Compound & Space group & Case & Functional & Remark & Change in the relaxed work of separation per Mn atom (its segregation energy from the crystal to the new surface, negative if it embrittles) [eV] & Relative change in the relaxed work of separation (from the pure crystal's) [%] & Relaxed work of separation (both faces together) [J/m²] \\
\hline
AlN & P63mc & cleavage through a sheet of Mn on Al sites in the (10-10) plane, wurtzite structure, 1.62 Mn per nm² or 1 per 4 primitive cells of the plane, neutral cell, cut between atomic planes 1.79 Å apart, with Al and N outermost on both sides & r2SCAN & not checked against measurements; may depend on the slab's thickness & -1.36 & -7.3 & 4.49 \\